Simulation summary

Compound & System & Method & Remark & Solution energy at the most stable site (per atom, from H2 gas) [eV] \\
\hline
an extra H atom in amorphous Ta4N5 & in one cell, at the most stable site, with nearby atoms Ta 2.01, Ta 2.24, Ta 2.31 Å away, without zero-point energy & r2SCAN & not checked against measurements; a learned potential made the glass & -0.25 \\
single H atom inserted into amorphous TiN & one cell, deepest site, neighbors: Ti (1.91 Å), Ti (1.93 Å), Ti (2.02 Å), Ti (2.02 Å), ZPE excluded & RPBE on rescaled r²SCAN geometries & not checked against measurements; a learned potential made the glass & -0.55 \\